low quartz (silica), pair made of interstitial oxygen and germanium on the silicon site (O_i–Ge_Si), charge state +2, C1 symmetry; PBEsol at r²SCAN's lattice; bond length O-O (at the defect): 1.235 Å